Simulation summary

| compound | symmetry | method | net magnetization [Bohr magnetons per atom] |
|---|---|---|---|
| trigonal TiCrAs2 | P-3m1, no. 164 | r²SCAN | 0.00 |
| Sc2VCo5B2 | P4/mbm | r²SCAN | 0.17 |
| Ca2CoB10 | Pbam | r²SCAN | 0.00 |
| monoclinic Na2CrCl6 | P2_1/c, no. 14 | r2SCAN+U | 0.22 |
| vergasovaite (Cu3MoO5(SO4)) | - | r²SCAN | 0.00 |
| monoclinic Pu2Cl3F | C2/m, no. 12 | r2SCAN+U | 0.00 |
| monoclinic Na2CdPuS4 | P2/m, no. 10 | r²SCAN | 0.00 |
| HfTiNb3 | Cmcm | r²SCAN | 0.00 |
| tetragonal NbMnRu2 | P4/mmm, no. 123 | r²SCAN | 0.00 |
| monoclinic Na4Co3PaO8 | C2/m, no. 12 | r2SCAN+U | 0.12 |
| Ni2CoV3(PO4)6 | P1 | r2SCAN+U | 0.11 |
| rhombohedral Sr2HgIrO6 | R-3, no. 148 | r²SCAN | 0.00 |
| monoclinic Hf2VTe6 | C2/m, no. 12 | r2SCAN+rVV10 | 0.00 |
| trigonal CdFe2I2Br6 | P-3, no. 147 | r2SCAN+U+rVV10 | 0.00 |
| monoclinic Y3Fe4Ge4 | C2/m, no. 12 | r²SCAN | 0.00 |
| tetragonal V2Pd9Ag | P4/mmm, no. 123 | r²SCAN | 0.00 |
| tetragonal MnHfTiO6 | P4_2nm, no. 102 | r2SCAN+U | 0.00 |
| monoclinic Rb2Cd2PuTe4 | C2/m, no. 12 | r2SCAN+rVV10 | 0.00 |
| orthorhombic LaVSb3 | Pbcm, no. 57 | r2SCAN+rVV10 | 0.00 |
| tetragonal V2CoAl | I4/mmm, no. 139 | r²SCAN | 0.20 |
| VRh5Al4 | P4/mmm | r²SCAN | 0.00 |
| tetragonal MgCoSb | P4/nmm, no. 129 | r²SCAN | 0.00 |
| monoclinic AgPdZr2F11 | C2/m, no. 12 | r²SCAN | 0.00 |
| tetragonal Ti2PdCu | I4/mmm, no. 139 | r²SCAN | 0.00 |
| monoclinic Y6C2I7 | C2/m, no. 12 | r2SCAN+rVV10 | 0.05 |
| triclinic C10H14B2Cl4MnN2O4 | P-1, no. 2 | r2SCAN+rVV10 | 0.00 |
| tetragonal NiScTeO6 | P4_2nm, no. 102 | r2SCAN+U | 0.00 |
| Sc6Co2Ni | Immm | r²SCAN | 0.00 |
| (O2)Pd2(HF)2(HF2)F8 | P-1 | r2SCAN+rVV10 | 0.05 |
| orthorhombic Ag2MnSnSe4 | Pmn2_1, no. 31 | r2SCAN+rVV10 | 0.00 |
| monoclinic Cs2PaI8 | C2/m, no. 12 | r2SCAN+rVV10 | 0.01 |
| Sr2InIrO6 | Fm-3m | r²SCAN | 0.20 |